When the solute Cd on the (111) surface of Ni (Fm-3m) (unreconstructed, with the B step (close-packed, with a triangular microfacet), on the vicinal (332) surface with terraces 11.3 Å wide, one Cd per 7.3 Å of step, with Cd in place of a step-edge Ni atom) is calculated with PBEsol, the Cd site moment, m(Cd) is 0.0 μB.